| formula | space group | theory | calculated band gap [eV] | experiment |
|---|---|---|---|---|
| MnZrSnO6 | P42nm | r2SCAN+U | 1.59 | - |
| Rb2Cu3MgF12 | R-3m | HSE | 0.00 | - |
| Na2OsCl6 | R-3 | HSE | 1.59 | - |
| CeCrBO5 | C2/c | r2SCAN+U | 0.61 | - |
| Ba4Ga4SnSe12 | P-421c | HSE | 2.43 | band gap 2.16 eV (tetragonal) |
| ZrIrZnAl | F-43m | HSE | 0.37 | - |
| YAlTeO6 | P-31c | HSE | 5.64 | - |
| Rb2BaCdBr6 | P21/c | r2SCAN+rVV10 | 4.21 | - |
| RbNa2Fe3(P2O7)2Cl | C2/c | r2SCAN+U | 3.54 | - |
| gallium antimonide (GaSb) | P42/mnm | HSE | 0.72 | GaSb (F-43m): band gap 0.73 eV (298 K) |
| NaSb | P21/c | HSE | 0.90 | band gap 0.8 eV (monoclinic, approximate) |
| NH6PO4 | I-42d | HSE | 7.42 | optical gap 6.8 eV (approximate one-photon absorption edge) |
| C3H3LiMnO6 | P213 | HSE | 4.90 | - |
| RbLi2YCl6 | R-3 | r2SCAN+rVV10 | 5.77 | - |
| Sc5Se4 | I4/m | HSE | 0.00 | - |
| Ce(SH)2Br | P21/m | HSE | 3.57 | - |
| FrCoAlF6 | Imma | HSE | 5.18 | - |
| C4H2N3O4Rb | P21/c | HSE | 5.01 | - |
| Tl3NpSb2Se6 | C2/m | HSE | 0.95 | - |
| CaMgRhGe2 | I-4m2 | r²SCAN | 0.00 | - |
| FeVTe3 | P21/m | r2SCAN+rVV10 | 0.00 | - |
| Ce5ThN6 | C2/m | r²SCAN | 0.00 | - |
| Li3Cr2PaTe6 | C2/m | HSE | 0.00 | - |
| Na3CrV2S6 | C2/m | r²SCAN | 0.10 | - |